{"compound": "TiMn2S4", "space_group": "C2/m", "system": "300 K", "method": "r2SCAN meta-GGA", "frequency below which phonons contribute 50% of κL in 100 nm grains [cm-1]": 72, "frequency below which phonons contribute 90% of κL in 100 nm grains [cm-1]": 203}
{"compound": "AuSrF6", "space_group": "P-1", "system": "300 K", "method": "r2SCAN meta-GGA", "frequency below which phonons contribute 50% of κL in 100 nm grains [cm-1]": 63, "frequency below which phonons contribute 90% of κL in 100 nm grains [cm-1]": 376}